{"compound": "wurtzite AlN", "space_group": "P63mc", "system": "O on N's site next to Ti on Al's site, charge +1, spin 1/2, about Cs symmetry, nucleus: Ti with 3 N at 1.94 to 2.07 Å and 1 O at 2.10 Å, part of the defect and with the most spin", "method": "DD-PBE0 on HSE06 geometries", "remark": "transition-metal guests' couplings missed their lab check; the orbital term is left out, and may be large", "axial ⁴⁷Ti hyperfine coupling b (A∥ = a + 2b) [MHz]": 15.9}